DFT (r2SCAN) predicts that diffusion of the Mo self-interstitial along the (103)[010] symmetric tilt grain boundary in C11b MoSi2 (remark: not checked against measurements) has a segregation energy relative to the same defect in bulk MoSi2 (negative = favourable) of -2.17 eV.